Crystal	System	Theory	Remark	Transition-state energy (relative to the separated reactants) [eV]	Activation barrier (from the adsorbed state) [eV]
amorphous SiO2 with 4.1 OH/nm²	reaction [C11H19O2]* + Ru(EtCp)2 → EtCp* + [C11H19O2]Ru(EtCp)* (Ru(EtCp)2 = bis(ethylcyclopentadienyl)ruthenium) at a full inhibitor layer of 2,2,6,6-tetramethyl-3,5-heptanedione (enol) (bound by Hthd + OH* → C11H19O2* + H2O; 1.4 per nm²), less one molecule per cell,, in-plane cell area 1.45 nm²	ωB97M-V//r²SCAN+rVV10	not checked against measurements; from a constrained structure, not a true saddle; one patch of a glass that a learned potential made; the slab has a lower form	5.40	6.50